r2SCAN on r2SCAN+rVV10 geometries predicts that the reaction Si-C + NH3 → Si-NH2 + H-C of one molecule with one Si-C bond in hydrogenated amorphous silicon carbonitride (SiCN:H) with 39% H (modelled as Si36N22C28H54) (at the bond with the lowest transition state found) (remark: barely checked against measurements; the glass is a bond-switching model; probably about 0.2 eV too low, to judge by coupled cluster on molecules) has an activation energy E$_a$ from the lowest-energy pre-reaction state at the bond of 0.89 eV.

HSE06 hybrid DFT gives NiNbAs$_2$ [Pnma] (after r2SCAN structural relaxation, unit cell with b < a < c) a ballistic conductance per unit area across the (001) plane of 0.253 ×10¹⁵ S/m², a ballistic conductance per unit area across the (100) plane of 0.302 ×10¹⁵ S/m², a ballistic conductance per unit area across the (010) plane of 0.304 ×10¹⁵ S/m², a ballistic conductance per unit area across the (110) plane of 0.302 ×10¹⁵ S/m², a ballistic conductance per unit area across the (101) plane of 0.300 ×10¹⁵ S/m² and a ballistic conductance per unit area across the (011) plane of 0.302 ×10¹⁵ S/m².

r2SCAN+rVV10 predicts that the etch step (*Si)2(*SiCl)GeCl + H(g) → (*Si)2GeHCl + *SiCl• (H• breaking the Ge-Si dimer bond, from the Ge side) on Cl-terminated Si$_{0.5}$Ge$_{0.5}$(100)-(2×1) surface with one Cl per dimer atom (initial first coordination shell of one Ge: Cl at 2.16 Å and Si at 2.40, 2.41, 2.46 Å, in-plane cell area 1.22 nm²) (remark: not checked against measurements; one random arrangement of the alloy; other bonds change too) has an E(product) − E(separated reactants) of -1.56 eV.

rev-vdW-DF2 gives the reaction Ru(EtCp)(dmpd)(g) + 28 N2O(g) → Ru(s) + 14 CO2(g) + 10 H2(g) + 28 N2(g) (dmpd: 2,4-dimethylpentadienyl) (remark: this method missed its lab check, putting depositions too far uphill) a ΔE$_{elec}$ of reaction of -62.02 eV, a reaction Gibbs energy at 200 °C with all gaseous species at partial pressures of 1 bar of -80.36 eV, a reaction Gibbs energy at 300 °C with all gaseous species at partial pressures of 1 bar of -83.55 eV and a reaction Gibbs energy at 400 °C with all gaseous species at partial pressures of 1 bar of -86.82 eV.

RPBE on rescaled rev-vdW-DF2 geometries predicts that one Hf atom replacing one Si atom 4.6 Å under the Si-terminated (111) face of NiSi$_2$ (remark: the same calculation in rev-vdW-DF2 missed its lab check on pure metals) has an E$_f$(Hf_Si) with respect to solid Hf and Si of 0.07 eV.

HISS + transition-state theory with a kT/h prefactor predicts that oxygen atom at a regular site near the amorphous HfO$_2$/amorphous InGaZn$_4$O$_7$ interface (2.0 Å into the amorphous InGaZn4O7 from interface 2, total charge +1, reaction: O-H → H on another O, sought towards the channel's middle) (remark: one path at one site in one model; the reactants have a lower arrangement; not checked against measurements) has a log10 of the forward rate constant (s⁻¹) from the ZPE-corrected barrier at 125 °C of 2.8 and a log10 of the forward rate constant (s⁻¹) from the ZPE-corrected barrier at 400 °C of 7.1.

HSE06 on r2SCAN geometries (VASP) predicts that Ga on In's site at the intrinsic stacking fault on (111) in InP [F-43m] (charge 0) (remark: not checked against measurements) has a segregation energy at the site closest to the fault plane (negative = bound) of 0.016 eV and an E$_{seg}$ at the most stable site near the fault, negative for binding of 0.000 eV.

HSE06-D3//r2SCAN+rVV10 gives MoF6 adsorbed on fluorinated wurtzite ZnO(10-10), with 11.9 F per nm² (coverage 0.75 per nm², intact) (remark: not checked against measurements; partly dissociated, with a bond stretched by over 18%; the surface is metastable, as it has a lower form; at best metastable, as a reacted form is lower in r2SCAN+rVV10; a bond of the surface opens) an adsorption energy E$_{ads}$ (negative = exothermic) of -0.81 eV.

HSE06 on r2SCAN geometries gives an In atom (with a share of the trapped electrons; neighbours O at 2.19, 2.24, 2.29 and 2.33 Å; H at 1.96 Å; nearest metal In at 2.93 Å; 1.81 Å from the defect) at an O vacancy holding one H (charge -1; as H on metal; the missing O was bonded to 2 In and 1 Zn; nearest metals In at 1.8 Å, In at 1.8 Å, Zn at 2.0 Å, Ga at 3.0 Å and Ga at 3.4 Å) in a-InGaZnO$_4$ model prepared by cooling at 3 K/ps (remark: such values missed their lab check, which had only other elements; a learned potential made the glass; metals trap two of the electrons, and in HSE06 such forms are almost never as stable as charge +1) a ¹¹⁵In NQCC (C_Q) of 145 MHz and an asymmetry parameter η of the electric field gradient tensor of 0.40.

r2SCAN+rVV10 gives a C atom (bonded to 2 C and S) of gaseous benzenethiol (PhSH) (one molecule in free space) a bonded C–C distance of 1.40 angstrom and a C–S bond length of 1.76 angstrom.

r2SCAN-D4/SMD//B3LYP-D4 predicts that the reaction of H$_2$O$_2$ with Si(OH)$_3$–OSiH$_3$ (model compound for SiO$_2$) in water that cleaves the Si–O linkage but not the reagent's O–O bond (3 added explicit waters, c(etchant) = 1 mol/L, along the associative path) (remark: this method missed its lab check; in ωB97M-V/SMD it lies below a neighboring minimum, so is no barrier from that side) has a Gibbs free energy of the first transition state (Si-O bond formation and H transfer) relative to the separated reactants at 25 °C of 54.6 kJ mol⁻¹.

RPBE on rescaled rev-vdW-DF2 geometries gives inward hopping of B at the Mo (110) facet (B at 1.8 at./nm², from its strongest binding site on the surface to its strongest within 2.15 Å below it) (remark: not checked against measurements) an overall barrier height excluding zero-point energy of 1.00 eV.